Simulation summary

With r2SCAN, we obtain for ScTaRu2 intermetallic (Pmma) a R(450 nm) of 53 %, a R(550 nm) of 54 %, a R(633 nm) of 54 % and a R(650 nm) of 54 %. With r²SCAN+rVV10, we obtain for In3BiSe (indium bismuth selenide) (P21/m) a R(450 nm) of 55 %, a R(550 nm) of 53 %, a R(633 nm) of 53 % and a R(650 nm) of 53 %. With r²SCAN+rVV10, we obtain for WMoTeSe2S (P3m1) a R(450 nm) of 45 %, a R(550 nm) of 43 %, a R(633 nm) of 41 % and a R(650 nm) of 41 %. Calculations on Co3Ru intermetallic (P63/mmc) with r2SCAN yield a R(450 nm) of 69 %, a R(550 nm) of 63 %, a R(633 nm) of 65 % and a R(650 nm) of 66 %. With r2SCAN, we obtain for Y4Ge3 (yttrium germanide) (I-43d) a R(450 nm) of 39 %, a R(550 nm) of 47 %, a R(633 nm) of 47 % and a R(650 nm) of 47 %. Calculations on CaW2B6 (calcium tungsten boride) (Immm) with r2SCAN yield a R(450 nm) of 41 %, a R(550 nm) of 45 %, a R(633 nm) of 46 % and a R(650 nm) of 47 %. Calculations on Ba2GeBiAs (P21/m) with r²SCAN+rVV10 yield a R(450 nm) of 35 %, a R(550 nm) of 33 %, a R(633 nm) of 34 % and a R(650 nm) of 34 %. Calculations on Cu7As (copper arsenide) (Pmmn) with r²SCAN+rVV10 yield a R(450 nm) of 58 %, a R(550 nm) of 68 %, a R(633 nm) of 72 % and a R(650 nm) of 73 %.